Calculated properties

[DFT (LDA)] ordered Sn0.5Ge0.5Se (space group Pm), under uniaxial strain of +1.5% in the [010] direction, other dimensions fixed: hole effective mass (harmonic mean over directions) = 0.390 m₀
[rVV10] C12H10Cl2ZnN2O4 (space group P-1), under uniaxial strain of +3% in the [100] direction, other dimensions fixed (remark: doubtful): hole effective mass (harmonic mean over directions) = 1.807 m₀
[DFT-HSE06] CoPtAs (space group P4/nmm) (remark: doubtful: it includes the strain energy of another functional's geometry): ΔH_f = -0.10 eV per atom
[rVV10] C6H4BCl3N2Se (space group C2/m), at a pressure of 4.5 GPa: hole effective mass (harmonic mean over directions) = 1.464 m₀